Simulation summary

compound, symmetry, method, theoretical E_g^dir − E_g (TASK) [eV]
C4O2N10, P2_1/c, TASK, 0.00
BaCa2O3, P-3m1, TASK, 0.19
MgZn3Te4, I-42m, TASK, 0.00
chalcopyrite MgSiP2, I-42d, TASK, 0.00